First-principles data

Formula	Symmetry	Method	Remark	Result
monoclinic GeNb2O6	C2/c	DFT (PBEsol)	-	calculated density 5.14 g/cc; formation energy ΔE_cp relative to the most competing phases 12 meV atom⁻¹
trigonal K4Pd3S2	P-3m1	hybrid DFT (HSE06)	-	calculated minimum direct band gap 0.32 eV; calculated band gap with SOC 0.32 eV
trigonal Hg2Al2Hf9N6	P-3m1	DFT (r2SCAN)	-	bulk modulus B 178 GPa
tetragonal Mg15PtO16 (001) surface	P4_2/mmc	DFT (r2SCAN)	perhaps lowered by a distortion	surface energy σ 0.26 J/m²